Task: estimate the r2SCAN+SOC result for Au2Cu [P-62m].
Answer: mean density of states in a window of roughly ±0.4 eV centred on EF 0.306 states/eV per atom